## AsCd$_{2}$Ge$_{2}$P$_{3}$ (No. 5), under uniaxial strain of -1% in the [100] direction
r2SCAN+rVV10 results
volume: 22.8 Å³ per atom